formula	space group	theory	theoretical electronic band gap [eV]	lab value
CsSb (cesium monoantimonide)	P2$_{1}$2$_{1}$2$_{1}$	r²SCAN+rVV10	0.81	band gap = 0.8 eV